Calculated properties

formula, symmetry, system, theory, remark, result
Al atom inserted into amorphous Ge2As3Se5, -, "charge state +3, averaged over the lowest-energy site in each cell", DFT (r2SCAN), a learned potential made the glass; the guest binds to a flaw of the glass in some cells, Bader charge of Al 2.13 e; total spin moment of the cell 0.0 Bohr magnetons
bond-breaking step Si(CH3)(CHCH2)* → SiCH3* + CH2CH* on the Al/Cu-terminated (101) slab of θ-CuAl2, -, -, RPBE//rev-vdW-DF2, the surface itself rearranges, Ea from the adsorbed reactant 0.57 eV
Cu, Fm-3m, "Pt randomly substituted for Cu, concentration of 12.0 per 100 host sites", LDA on PBEsol geometries, -, Fermi-level DOS per atom 0.31 states/(eV atom)
clean (110)-oriented GaAs surface, -, "Ga atom (bonded to 3 C, and to As of the surface) of intact adsorbed GaMe3, surface concentration Γ = 0.74 nm⁻²", r²SCAN ΔSCF on r²SCAN+rVV10 geometries, "its lab check passed, but had no case like this; at best metastable, as a reacted form is lower", ΔEB(Ga 2p3/2) relative to the substrate line -0.80 eV; initial-state contribution to the Ga 2p3/2 core-level shift relative to the substrate peak -1.58 eV; final-state component of the Ga 2p3/2 CLS (referenced to the substrate line) 0.78 eV
wurtzite ZnO containing 8.33 at.% cadmium relative to total cations, -, "(0001) film, biaxial strain ε = -1%, one Zn44Cd4O48 quasirandom cell, lowest-lying unconstrained +P to −P path found, 48 f.u.", r²SCAN+rVV10, -, transition-state volume per cation 24.35 Å³; c/a ratio at the saddle point 1.678; calculated Eg (at the transition state) 0.99 eV
SiC, F-43m, "S_Si at the ISF on the (111) plane, charge state 0", PBEsol on rescaled r²SCAN geometries (VASP), not checked against measurements; a lower structure may be missing, "E_seg at the site nearest the fault plane, negative for binding 0.103 eV; minimum segregation energy among sites near the fault, negative if attractive 0.062 eV"
Cp ligand loss from Al(CH3CH(CH2)CH3)2(Cp)* to give Al(CH3CH(CH2)CH3)2* and adsorbed Cp on the Al/Ru-terminated (110) surface of RuAl, -, -, RPBE//rev-vdW-DF2, "this method puts whole depositions too far uphill; an adsorbate's ring lies on the surface, and has nearly left its metal", energy of reaction with all species adsorbed separately -0.56 eV
"tetragonal HfO2:Y,Mo (P42/nmc, 6.25% Y and 3.12% Mo relative to all cations)", -, "cell and ions relaxed to zero stress, single Hf29Y2MoO64 SQS cell", r²SCAN+rVV10, -, effective coordination number of Y 7.8; average bond length of Y 2.308 Å; effective coordination number of Hf 6.6; average bond length of Hf 2.137 Å; effective coordination number of Mo 4.1; average bond length of Mo 1.808 Å
the gas-phase ligand exchange GaF3 + SiCl4 → GaClF2 + SiCl3F, -, -, transition-state theory with Eckart tunneling on ωB97M-V//ωB97X-D3(BJ), "not checked against measurements; overstated, as the saddle lies below the reactants", "log₁₀ reaction probability per collision (100 °C, high-pressure limit) -3.3; log₁₀ reaction probability per collision (200 °C, high-pressure limit) -3.6; log₁₀ reaction probability per collision (300 °C, high-pressure limit) -3.8; log₁₀ reaction probability per collision (400 °C, high-pressure limit) -4.0"
"interstitial H near the SiO2/Si0.5Ge0.5(001) interface, with the Si0.5Ge0.5 strained to Si", -, "4.0 Å into the Si0.5Ge0.5 from interface 2, bonded to 2 Si at charge +1, bonded to 1 Si at charge -1, Fermi level at the VBM of Si0.5Ge0.5, against H2 molecules", DFT (r2SCAN), one site in one model; its depth differs with its charge; not checked against measurements, E_f (q = +1) 1.23 eV
"H_i near the SiO2/Si(001) interface, biaxially stretched by 1.5%", -, "d = 1.2 Å from interface 1 into a-SiO2, bonding: 1 Si (q = +1), 1 H (q = -1)", hybrid DFT (HSE06), "one site in one model; its rebonding leaves an atom further out short of a bond; the H stays a proton, with its electrons on the stack's own atoms", "net magnetic moment (spin only) in charge state 0 1 Bohr magnetons; nearest-neighbor distance of the H atom, to O, charge state 0 0.962 Å; net atomic charge on the H atom from IAO population analysis, charge state 0 0.40 e; Hirshfeld spin moment of the Si atom carrying the most spin, charge state 0 0.50 Bohr magnetons"
ZrHfO4, Pc, "Rh substituting for Hf, spin-polarized, total moment 0 μB at charge state -3 and 1 μB at charge state -4, not the lowest-energy structure but a metastable one at charge state -3", DFT (r2SCAN), "it has rearranged away from the named sites; one charge is never the lowest (negative U); the host also self-traps holes; from an extrapolated curve; such barriers missed their lab check, and real ones can be far lower", "Marcus-theory energy barrier to hole capture, initial charge -4 1.15 eV"
amorphous InGaZnO_x (In/Ga/Zn molar ratio 3/1/1), -, "In atom (bonded to 5 O; 3.69 Å from the defect) at an O vacancy (charge 0; the missing O was bonded to 2 In and 2 Zn; nearest metals Zn at 1.4 Å, Zn at 1.5 Å, In at 2.4 Å, In at 2.6 Å and Zn at 3.6 Å)", HSE06 on r²SCAN geometries, "such values missed their lab check, which had only other elements; a learned potential made the glass", quadrupole coupling constant C_Q of ¹¹⁵In -230 MHz
Y atom inserted into amorphous Ru46W28N26, -, "largest-void insertion with ionic relaxation, mean of the per-site values", RPBE on r²SCAN geometries, "not checked against measurements; a learned potential made the glass; the glass settled further at some sites; an estimate, as the glass settled further at some sites", heat of solution relative to bulk Y -1.58 eV
"aqueous conversion of [Y(C2H7O7P2)(H2O)6]²⁺ (square antiprismatic, singlet, ligand bound by 2 phosphoryl O, protonated at alcohol O and phosphoryl O ×3) to [Y(C2H7O7P2)(H2O)8]²⁺ (capped square antiprismatic, singlet, ligand bound by 1 phosphoryl O, protonated at alcohol O and phosphoryl O ×3)", -, "balanced by liquid water; ligand, in any protonation state: 1-hydroxyethane-1,1-diphosphonate", ωB97M-V/SMD//B3LYP-D4 with 12 explicit outer waters and a learned potential's vibrations, not checked against measurements; unsure by about 10 kJ/mol, standard Gibbs energy change at 25 °C 17.0 kJ/mol
rutile GeO2 (P42/mnm) with H on 1.04% of the O sites (7.5×10²⁰ cm⁻³), -, "periodic array of neutral dopants, at the undoped r2SCAN lattice, no spin-orbit coupling", LAK on r²SCAN geometries, not checked against measurements, electron–dopant scattering potential (rms matrix element × cell volume) for states 0.62 Å⁻¹ apart and 1.07 eV from the band edge 230 eV Å³
amorphous Ga-Zn-O with Ga:Zn = 1:2, -, "O atom (bonded to 1 Ga and 2 Zn; 2.82 Å from the defect) at an O vacancy (charge 0; the missing O was bonded to 1 Ga and 2 Zn; nearest metals Zn at 1.6 Å, Zn at 1.6 Å, Ga at 1.6 Å, Zn at 3.3 Å and Zn at 3.4 Å)", DFT (r2SCAN), not checked against measurements; a learned potential made the glass; with the core hole its sign may differ, "initial-state chemical shift of the O 1s binding energy from its mean in the defect-free film -0.11 eV; initial-state contribution to the O 1s binding energy shift, referenced to the same atom with no defect present 0.10 eV"
m-HfO2, -, "Sn substituting for Hf complexed with Ta substituting for Hf, spin-polarized, total moment 0 μB at charge state +1 and 1 μB at charge state 0, not the lowest-energy structure but a metastable one at charge state 0", hybrid DFT (HSE06), one charge is never the lowest (negative U); such values missed their lab check, "Franck–Condon relaxation energy in charge state +1 after a vertical transition from charge state 0 0.88 eV; Huang–Rhys factor on the q = +1 potential energy surface, starting from the q = 0 structure 17; accepting-mode phonon energy ħΩ for charge state +1, along the +1/0 configuration coordinate 42 meV; Franck–Condon relaxation energy in charge state 0 after a vertical transition from charge state +1 0.80 eV; Huang–Rhys factor on the q = 0 potential energy surface, starting from the q = +1 structure 16; accepting-mode phonon energy ħΩ for charge state 0, along the +1/0 configuration coordinate 40 meV"
Y2Si2O7 glass, -, "one He atom, site of lowest insertion energy in one supercell, nearest atom of the unperturbed glass 2.51 Å from its center, tightest contact He–O 2.54 Å", PBE0-D3(BJ) on r²SCAN+rVV10 geometries, not checked against measurements; a learned potential made the glass, "solution energy (relative to the free gas, negative if bound) 0.06 eV"
HI(ads) on CH3-precovered Ru(0001) with a CH3 areal density of 6.9 × 10^14 cm⁻², -, 1.02 nm² of surface per periodic cell, rev-vdW-DF2, this method missed its lab check on clean surfaces, adsorbate binding energy (negative = attractive) -0.23 eV
elementary step CH2C(O)CHCC* + O* → CHC(O)CHCC* + OH* on Rh(100), -, -, optB88-vdW//rev-vdW-DF2, "the same calculation in rev-vdW-DF2 missed its lab check; the barrier may be too low, as DFT didn't follow the whole path", E_act vs. separately adsorbed reactants 1.44 eV
amorphous In-Ga-O with In:Ga = 3:1, -, "In atom (bonded to 5 O; 3.46 Å from the defect) at an O vacancy holding one H (charge +1; as H on metal; the missing O was bonded to 4 In; nearest metals In at 2.2 Å, In at 2.4 Å, In at 2.6 Å, In at 2.7 Å and Ga at 2.9 Å)", LAK on r²SCAN geometries, "such values missed their lab check, which had only other elements; a learned potential made the glass", quadrupole coupling constant C_Q of ¹¹⁵In -133 MHz
Y2O3 glass, -, "reaction Y-O + H2 → Y-H + H-O of one molecule with one Y-O bond, for a single typical 2.29 Å bond, target Y 6-fold coordinated by O, leaving O 4-fold by Y at 99°, 114° and 120° to the bond", r²SCAN+rVV10, this method missed its lab check on reaction energies; a learned potential made the glass; other bonds change too; the search is unsure in glasses with a metal; the molecule splits at another bond first; the attacked bond doesn't fully break, reaction energy relative to the gas-phase molecule and the pristine glass (negative = exothermic) 1.03 eV
isolated Ti adatom on Mo(110) under 1.5% biaxial compressive strain, -, -, RPBE, not checked against measurements, activation energy for adatom hopping along the easiest direction 0.325 eV
initially unpassivated cubic TaN(100) with oxygen adsorbed to an areal density of 10.4 atoms/nm², -, "removal of one surface atom as NO(g), simulation cell with a 0.77 nm² cross-section parallel to the surface", r²SCAN+rVV10, "not checked against measurements; a lower structure may exist; a rebuilt layer, which a real surface needn't reach; an upper bound; r2SCAN+rVV10's magnetism here may be an artefact; the slab may be too thin; the starting surface has a lower form", "E_removal (easiest site found, any ligands from the surface) 8.36 eV"
the aqueous equilibrium [Sn(NH3)(H2O)4]²⁺ ⇌ [Sn(NH3)(OH)(H2O)2]⁺ + H2O + H⁺, -, -, LC-ωPBE-D3(BJ)/SMD//B3LYP-D4 with no outer waters and a literature proton hydration energy, the same calculation in ωB97M-V/SMD missed its lab check; the method's mean absolute error on like measurements is 4.1 log units, −log₁₀ Ka (T = 25 °C) -0.8
bimolecular gas-phase exchange Ga(C2H5)2F + Zn(C2H5)2 → Ga(C2H5)3 + Zn(C2H5)F, -, -, ωB97M-V//ωB97X-D3(BJ), not checked against measurements, "ΔrH(298 K) 13.6 kJ/mol; ΔG_rxn (100 °C, 1 bar) 17.3 kJ/mol; ΔG_rxn (200 °C, 1 bar) 18.3 kJ/mol; ΔG_rxn (300 °C, 1 bar) 19.2 kJ/mol; ΔG_rxn (400 °C, 1 bar) 20.2 kJ/mol"
wurtzite AlN, -, "S substituting for N complexed with an Al vacancy defect, charge +1, spin 3/2, about Cs symmetry, nucleus: Al with 4 N at 1.88 to 1.89 Å, 1.88 Å from the atom with the most spin, mean of 2 alike, the lower in isotropic coupling's size of 2 such", hybrid DFT (HSE06), the ground state is unsure, ²⁷Al quadrupolar coupling constant 3.96 MHz; EFG asymmetry (Vxx − Vyy)/Vzz 0.04; net unpaired spin inside the atomic Voronoi polyhedron 0.001 electrons; s-projected spin magnetization within the atom's PAW sphere -0.003 electrons; PAW-sphere p spin population of the atom -0.005 electrons; d-projected spin magnetization within the atom's PAW sphere 0.004 electrons
beta-Ga2O3, C2/m, "Ca substituting for Ga complexed with Ti substituting for Ga, lowest-energy structure taken separately for each charge", HSEsol, the supercell may bias an open shell's anisotropy; not checked against measurements, "change in formation energy per unit tensile biaxial strain in the (001) plane for charge state +1 with the Fermi level at the valence band maximum -212 meV/%; slope of defect formation energy vs. tensile strain, uniaxial stress along [100], charge +1, Fermi level at the valence band edge -34 meV/%"
Cl on O's site in amorphous In-Ga-Zn oxide (In:Ga:Zn = 1:3:6), -, "charge +1, as a chloride ion, with Cl bonded to Zn at 2.36 Å, Ga at 2.56 Å", DFT (r2SCAN), a learned potential made the glass, highest harmonic wavenumber of the defect with the host atoms frozen 247 cm-1; Bader charge on that Cl atom -0.66 e
gaseous RuCp(CO)2, -, name: dicarbonyl(cyclopentadienyl)ruthenium, binary-encounter-Bethe (BEB) theory on G0W0 levels//ωB97X-D3(BJ), not checked against measurements, total EI cross section (50 eV) 22.5 Å²; total EI cross section (70 eV) 24.0 Å²; total EI cross section (100 eV) 23.7 Å²; total EI cross section (200 eV) 19.3 Å²; total EI cross section (500 eV) 11.6 Å²; total EI cross section (1000 eV) 7.07 Å²
Co(CO)3(NO)* → Co(CO)3* + NO* step on Si-terminated CoSi2(111) already holding 2.7 N(CH3)2* per nm², -, 1.12 nm² of surface per periodic cell, rev-vdW-DF2, this method missed its lab check on clean surfaces' barriers; any barrier to entering the layer is left out; DFT didn't follow the whole path, "Ea,app (from the gas-phase reactant) -0.33 eV"